[Boltzmann equation in r2SCAN+rVV10] Be7 Hg1 Te10 Zn2 [P4̄m2], temperature: 300: mean width of the phonons, as a share of their frequency, in r2SCAN with dispersion forces at 300 K = 1.0 %, share of the lattice thermal conductivity that is tunnelling between modes at 300 K by the Boltzmann equation in r2SCAN = 1.98 %
[r2SCAN+rVV10] Bi1 F1 I1 O6 P1 [P2₁/c]: net moment = 0.00 μB/atom
[PBEsol] Co1 S2 Zn1 [P4̄m2]: largest atomic moment = 1.60 μB, magnetisation = 0.00 T, lead of parallel spins over the best other order = -116 meV per magnetic atom
[r2SCAN] Ca1 O3 Tl4 [R3̄m]: volume = 21.2 Å³/atom
[r2SCAN+U, with HSE06's ε∞] copper(II) titanate [C2/m]: static permittivity = 25.3
[HSE06] Hg3Ta4O12 [R3m]: theoretical band gap = 2.65 eV
[r2SCAN+rVV10] Ag2 Ge1 Te4 Zn1 [I4̄2m]: energy of formation = -0.15 eV/atom
[r2SCAN] Hg1 Mg5 Si1 [P4/mmm], (112) surface plane: work function = 3.83 eV
[r2SCAN, harmonic] Ti7MnFe16Si8 [Fm-3m]: lowest optical phonon at Γ (negative if imaginary) by r2SCAN = 195 cm⁻¹, highest phonon at Γ without the LO shift by r2SCAN = 456 cm⁻¹, lowest phonon among the waves that double the cell (negative if imaginary) by r2SCAN = 118 cm⁻¹, most imaginary phonon (negative, or 0 if there is none) by r2SCAN = 0 cm⁻¹, top of the phonon spectrum by r2SCAN = 456 cm⁻¹, mean phonon frequency by r2SCAN = 292 cm⁻¹
[r2SCAN] diboron trisulfide [Cc]: energy of formation = -0.42 eV/atom; vs experimental value: B2S3 (P21/c): formation enthalpy = -0.523 eV/atom (298.15 K, crystalline)
[r2SCAN] Al1 Co4 Mn2 Sn1 [R3̄m], (112̄6) surface plane: surface energy = 2.20 J/m2
[r2SCAN] chalcopyrite CdGeP2 [I-42d], (102) surface: surface energy = 0.74 J/m2
[TASK] In1 K1 S4 Sc2 [P2/m]: theoretical band gap = 1.49 eV
[HSE06] Cd4 N2 Se1 [I4̄]: theoretical band gap = 0.68 eV
[PBEsol] Cu1 Ni5 S4 [C2], (100) surface plane, without spin polarization: surface energy = 0.89 J/m2
[AMSET without the carriers' screening of phonons (r2SCAN's bands fitted to HSE06's, with spin-orbit coupling)] Ag3 P6 Sn5 [I4̄3m], temperature: 600, bands: hse06, carriers: holes, doping: 19: Seebeck coefficient with 10¹⁹ holes per cm³ at 600 K by AMSET = 470 μV/K, peak power factor with holes at 600 K by AMSET = 48.3 μW/(cm K²), peak power factor with holes at 600 K by AMSET along the best axis = 48.3 μW/(cm K²), ratio of the best axis's peak power factor with holes at 600 K by AMSET to the worst axis's at that doping = 1.0, peak figure of merit with holes at 600 K for an assumed lattice = 1.73